Formula & System & Theory & Remark & Defect level (+2/+1) above E$_V$ of 4H-SiC [eV] \\
\hline
N on C's site with added H near the interface of nitrided SiO2 on the polar faces of 4H-SiC & 6.4 Å into the 4H-SiC from interface 1, the Si face, (0001), of 4H-SiC against nitrided SiO2 & r2SCAN & one site in one model; a metastable level in HSE06; the passivant doesn't stay bonded at the defect; its depth differs with its charge; the same calculation in HSE06 missed its lab check & 1.44 \\